Simulation summary

Pd at the Si position in tetragonal GeSi3 (space group P-4m2) (ordered alloy, 1c site with 4 Si nearest neighbors at an average distance of 2.36 Å) was studied in r²SCAN, where its distance from the Pd atom to its nearest neighbour, Si (charge -1) equals 2.32 Å and its displacement of the Pd atom from the lattice site (charge -1) equals 0.18 Å.